monolayer WSSe (Se side down)/Ru(10-10) / r2SCAN+rVV10 with HSE06 band edges (remark: this method failed a lab check: a barrier's change between two contacts, against spectra) / electron barrier 0.996 eV / hole barrier 0.934 eV
P21/m MoTe2(001) on C2/c ZnSiO3(110) / r2SCAN+rVV10 / shortest distance across 2.79 Å / interface dipole -0.72 eV
monoclinic ZrO₂(11-1)/SiC₂N₄(100) heterojunction / r2SCAN+rVV10 with HSE06 band edges / valence offset (film less substrate) 0.02 eV / conduction offset (film less substrate) -0.34 eV
Pt(111) on top of SrHfO₃(001) (orthorhombic perovskite type) / r2SCAN+rVV10 (remark: this method failed a lab check: a work of adhesion's change between two substrates) / work of separation 1.44 J/m² / work of adhesion (at most twice the metal's surface energy) 1.44 J/m² / contact angle 108 degrees
ScIn3 on 4H-SiC(0001) / DFT (r2SCAN) / interface energy 1.16 J/m²
film of FeNi₃(110) on LaYO₃(001) / r2SCAN+rVV10 (remark: this method failed a lab check: work of separation) / work of separation 2.15 J/m²
N in place of Si at the interface of SiO2 on Si(001), graded model, 1.69×10¹⁴ per cm² / hybrid DFT (HSE06) (remark: another sort of site lies lower; a nearly equal site gives another shift; energies inside the insulator are largely the cost of charging the slab; an idealized interface; this method failed its lab check) / energy relative to the main interface site (in place of Si, in the interior of Si) 1.17 eV / energy relative to the main interface site (in place of Si, in the second atomic layer of Si) 0.00 eV / energy relative to the main interface site (in place of O, in the interface) -0.62 eV
BiFeO₃(11-20)/SrHfO₃(001) heterojunction / r2SCAN+rVV10 with HSE06 band edges / valence offset (film less substrate) 0.69 eV / conduction offset (film less substrate) -1.67 eV
bilayer with PtS₂ on top of WSeTe / r2SCAN+rVV10 with HSE06 band edges / electron barrier from the lower sheet into the upper -0.988 eV
K₃P(10-10)/CaF₂(111) heterojunction / r2SCAN+rVV10 with HSE06 band edges / valence offset (film less substrate) 6.99 eV / conduction offset (film less substrate) -1.63 eV
film of LaH₂(110) on CaSc₂O₄(001) / r2SCAN+rVV10 / shortest distance across 2.14 Å / interface dipole -0.42 eV
Zr₃O(10-11)/CaGeN₂(001) stack / r2SCAN+rVV10 with HSE06 band edges (remark: this method failed a lab check: a barrier's change between two metals on one substrate) / electron barrier 1.13 eV / hole barrier 2.88 eV
amorphous PTaO5 on monolayer WSe2 / dielectric-dependent PBE0 (remark: a learned potential made the glass; this method failed its lab check) / calculated insulator gap 6.403 eV
film of Ti(10-11) on AlGa₃N₄(010) [wurtzite (11-20)] / r2SCAN+rVV10 (remark: this method failed a lab check: work of separation) / work of separation 3.40 J/m²
film of Co₂Si(100) on NiSi₃P₄(100) / r2SCAN+rVV10 (remark: this method failed a lab check: work of separation) / work of separation 3.97 J/m²
film of SrPd₅(0001) on PdF₄(100) / r2SCAN+rVV10 (remark: this method failed a lab check: work of separation) / work of separation 2.42 J/m²